Calculated properties

[transition-state theory on HSE06-D3(BJ)//r2SCAN+rVV10] a-Si3N4 slab terminated by NH2 (4.3 nm⁻²) and NH (4.3 nm⁻²), reaction N-H* + HfCp(NMe2)3 → N-Hf(C5H5)(NMe2)2* + HNMe2 (HfCp(NMe2)3 = (cyclopentadienyl)tris(dimethylamido)hafnium) at a full inhibitor layer of 1,2,4-triazole (bound by triazole + NH2* → C2H2N3* + NH3; 3.4 per nm²), 1.16 nm² surface unit cell, gas-phase pressure of 10 Pa (remark: not checked against measurements; an unconfirmed saddle; its edge-sharing tetrahedra may be unusually reactive; one patch of a glass that a learned potential made; the slab has a lower form; with estimated vibrations): Arrhenius activation energy of the reaction from the adsorbed state (250 °C) = 0.64 eV, log10 of the rate constant of the reaction from the adsorbed state in s⁻¹ (250 °C) = 6.9, log10 of the reaction probability per collision (250 °C) = -6.8
[transition-state theory on rev-vdW-DF2//r2SCAN+rVV10] amorphous HfO2 surface with an OH density of 6.7 nm⁻², reaction C4H10N* + H2O → BuNH2 + OH* at a full inhibitor layer of butylamine (bound by BuNH2 + OH* → C4H10N* + H2O; 4.2 per nm²), 1.19 nm² surface unit cell, gas-phase pressure of 10 Pa (remark: r2SCAN+rVV10 missed its lab check on layers' densities and losses; a higher saddle may lie on the way; a lower path may exist; an unconfirmed saddle; one patch of a glass that a learned potential made; with estimated vibrations): Arrhenius activation energy of the reaction from the adsorbed state (250 °C) = 1.03 eV, log10 of the rate constant of the reaction from the adsorbed state in s⁻¹ (250 °C) = 5.8, log10 of the reverse rate constant in s⁻¹ (250 °C) = 7.6, log10 of the reaction probability per collision (250 °C) = -4.5